| Formula | Symmetry | Theory | Average DOS within approximately ±0.2 eV of the Fermi level [states/eV per atom] |
|---|---|---|---|
| tetragonal NbAg₄ | I4/m | r2SCAN-L | 1.006 |